Simulation summary

We ran r²SCAN on tetragonal Ag2As2La (I4/mmm) and found that its electrons per atom (filled shells, La 5d) is 2.0, its electrons per atom (filled shells, La 4f) is 0.2, its band centre from the Fermi level (filled shells, La 4f) is -1.51 eV, its electrons per atom (filled shells, Ag 4d) is 9.8, its band centre from the Fermi level (filled shells, Ag 4d) is -4.94 eV and its electrons per atom (filled shells, As 4s) is 1.7.

We ran HSE06 on monoclinic Cl6CsMgNi (C2) and found that its calculated band gap is 1.49 eV.

When CeMoO4Cl (P21/c) is calculated with r²SCAN+U, the mean Bader basin volume (Ce) is 17.7 Å³, the mean Bader basin volume (Mo) is 9.8 Å³, the mean Bader basin volume (O) is 14.0 Å³ and the mean Bader basin volume (Cl) is 27.3 Å³.

We ran r²SCAN on tetragonal Al3CuRh2 (P4/mmm) and found that its bulk modulus is 185 GPa.